Computed values

| compound | symmetry | system | theory | remark | result |
|---|---|---|---|---|---|
| Al$_{6}$PAs$_{4}$Sb | Pmm2, no. 25 | - | GGA-PBEsol | doubtful: two programs disagree under PBEsol | orientationally averaged effective hole mass (harmonic average) 0.461 m_0 |
| In$_{2}$GaN$_{3}$ | P$\bar{3}$m1, no. 164 | -2% equibiaxial strain in (0001) | DFT-LDA | - | calculated E$_{g}$ 0.4 eV |
| AgAlSiSe4 | I-4 | - | HISS | - | calculated minimum vertical band gap 3.713 eV |
| manganese aluminum (MnAl) | Pm$\bar{3}$m, no. 221 | +2% biaxial strain in (111), no Poisson relaxation | GGA-PBEsol | - | lowest zone-center optical phonon frequency (negative if imaginary) 317.0 cm⁻¹ |
| Ta$_{2}$Ru | Fmmm, no. 69 | - | r²SCAN | - | lattice parameter along the a axis 4.495 Å; lattice parameter b 4.496 Å; c-axis lattice parameter 9.782 Å; density 15.56 g cm⁻³; average nearest-neighbour interatomic distance 2.755 Å; mean separation ⟨d⟩ between tantalum and its 14 closest neighbors 2.964 Å |
| Zr$_{3}$Se$_{5}$Te | P3m1, no. 156 | - | r2SCAN+D3(BJ) | - | lattice parameter along the a axis 3.814 Å; c-axis lattice parameter 18.85 Å; density 5.566 g cm⁻³; average nearest-neighbour interatomic distance 2.712 Å |
| HfZrAuAg | P4mm, no. 99 | - | r²SCAN | - | electrical resistivity at 300 K 18 uOhm cm |
| aluminum niobate (AlNbO$_{4}$) | F$\bar{4}$3m, no. 216 | - | HSE | doubtful | orientationally averaged effective hole mass (harmonic average) 2.169 m_0 |